Calculated properties

r2SCAN+rVV10 predicts that SiI4 on clean Ge(100)-p(2×2) with buckled dimers (molecularly adsorbed at 0.78 per nm²) (remark: partly dissociated, with a bond stretched by over 18%; at best metastable, as a reacted form is lower in r2SCAN+rVV10) has a shortest I(adsorbate)-Ge(surface) bond length of 2.63 Å and a maximum adsorption-induced I–Si bond length change of 0.541 Å.
LAK on r2SCAN geometries gives a Zn atom (bonded to 5 O at 1.96 to 2.19 Å) in amorphous InGaZnO_x (In/Ga/Zn molar ratio 5/1/6) (quenched structure 2, no defects) (remark: such values missed their lab check; a learned potential made the glass) a ⁶⁷Zn NMR quadrupolar coupling parameter C_Q of -19.0 MHz.
B2GP-PLYP-D3(BJ)//ωB97X-D3(BJ) gives the gas-phase dissociative ionization e⁻ + SnCl2(NCMe) → SnCl(NCMe)⁺ + Cl + 2 e⁻ (NCMe: acetonitrile) (remark: not checked against measurements) a 0 K thermochemical threshold energy of 9.90 eV.
PBE0-D3(BJ)//ωB97X-D3(BJ) predicts that the product complex of the gas-phase silylation Mo(CH2CHCH2)Cp(CO)2 + Si2H6 → Mo(SiH3)Cp(CO)2 + SiH3CH2CHCH2 (singlet) (remark: not checked against measurements) has an enthalpy minus the summed enthalpies of the isolated reactants, all at 298 K of -42.6 kJ/mol.
RPBE//r2SCAN+rVV10 gives the reaction HCl(g) → HCl(surface, split or whole) on α-cristobalite SiO2(101) with 4.9 single silanols per nm², after adsorbing 1.2 HCl per nm² (1.63 nm² cell) (remark: not checked against measurements) a mean ΔE_rxn from zero up to this coverage of -0.18 eV and an average ΔE of reaction over the coverage range from 0.6 per nm² to the present coverage of -0.12 eV.
TASK on r2SCAN geometries gives R3m InGaZnO4 with 11.1% of the Ga atoms replaced by W (1.4×10²¹ cm⁻³) (gallium and zinc occupying different crystal layers, neutral dopant superlattice, r2SCAN cell parameters of the undoped host, site symmetry m (Cs), SOC excluded) (remark: the same calculation in HSE06 missed its lab check; another form is close in energy, and other methods may prefer it) an optical effective mass along the c axis (undoped host, rigid bands, same electron concentration) of 0.557 m_e and an optical effective mass perpendicular to the c axis (undoped host, rigid bands, same electron concentration) of 0.444 m_e.
r2SCAN with semicore states predicts that a Ga atom (bonded to 4 O at 1.81 to 1.90 Å) (the lower in coupling of 2 such) in amorphous InGaO_x (In/Ga = 1/2) (quenched structure 1, no defects) (remark: such values missed their lab check; a learned potential made the glass; the sign means little, as η is near 1) has a ⁷¹Ga quadrupolar coupling constant C_Q of 17.2 MHz.
transition-state theory on r2SCAN+rVV10 predicts that the reaction O-H* + HfCpCl3 → O-Hf(C5H5)Cl2* + HCl (HfCpCl3 = trichloro(cyclopentadienyl)hafnium) on amorphous MoO3 with 4.1 OH per nm² (a model of molybdenum's native oxide) (1.46 nm² cell, gas at 10 Pa) (remark: not checked against measurements; one patch of a glass that a learned potential made) has an Arrhenius activation energy for product desorption into the gas phase at 250 °C of 0.56 eV, a log10(ν_des / s⁻¹) of the gaseous product at 250 °C of 16.0 and a log10 k_des (k_des in s⁻¹) for the gaseous product at 250 °C of 10.6.
transition-state theory on HSE06-D3(BJ)//r2SCAN+rVV10 gives the reaction Cl* + SiHCl3 → H* + SiCl4 on Si0.5Ge0.5(100)-2×1 surface with one chlorine atom bonded to each end of every dimer (A = 1.22 nm², P = 10 Pa) (remark: r2SCAN+rVV10 missed its lab check on sticking probabilities; one random arrangement of the alloy) an Arrhenius parameter Ea for the rate constant from the adsorbed state at 250 °C of 1.71 eV, a log10[k(250 °C)/s⁻¹] for the adsorbed precursor state reacting of -4.9, a log10(k_−1/s⁻¹) for the reverse step at 250 °C of -6.8 and a log10 of the reaction probability per surface collision at 250 °C of -18.4.
r²SCAN gives a 180° ferroelectric domain wall lying in the (11-20) plane of wurtzite GaN (inversion domain boundary running along the armchair direction) (remark: not checked against measurements) a domain wall energy of 374.6 mJ/m², a DW migration barrier (whole wall, one step) of 315.4 mJ/m² and a domain-to-domain polarization change, ΔP of 267.2 μC cm⁻².
HSE06 ΔSCF on r2SCAN geometries gives In-site As in InP (charge +2, atom: P with 1 As at 2.37 Å and 3 In at 2.65 Å, 2.4 Å from the defect) (remark: such values missed their lab check, which had only other elements; one k-point can split like atoms by about 0.3 eV) a binding-energy shift of the P 2p photoemission peak from its position in the defect-free material of 1.31 eV.
r2SCAN+rVV10 predicts that Mg-doped antipolar orthorhombic Pbca Hf0.5Zr0.5O2 with 3.12% Mg on the cation sites and 1.56% charge-compensating O vacancies on the O sites (fully relaxed Zr16Hf15MgO63 supercell, one special quasi-random structure) (remark: not checked against measurements) has a shortest pseudocubic lattice parameter of 5.011 Å, a second-longest pseudocubic lattice parameter of 5.078 Å and a longest pseudocubic axis of 5.232 Å.